{"formula": "Ca2ScOsO6", "sg": "P21/c", "case": "(010) surface, 8.4 Å film", "xc": "DFT (PBEsol)", "remark": "not the ground state", "maximum atom-resolved spin moment [μB]": 1.419}
{"formula": "Sn3S4Se2", "sg": "R3", "case": "sheet, 1 layer", "xc": "MS-PBEl", "remark": "doubtful", "IP [eV]": 6.38}
{"formula": "Al5Ga2N7", "sg": "Imm2", "case": "O_N center (site 2 of 4), 7.14% O doping", "xc": "TASK", "net spin magnetic moment per cell [μB]": 1, "maximum atom-resolved spin moment [μB]": 0.033}
{"formula": "delafossite AlAgO2", "sg": "R-3m", "case": "Cd_Al center, 1 out of 7", "xc": "DFT (r2SCAN)", "unit cell dimension a [Å]": 2.949, "c [Å]": 18.30, "average nearest-neighbor distance at the 6-coordinate dopant site [Å]": 2.212, "volume change per atom [%]": 4.370}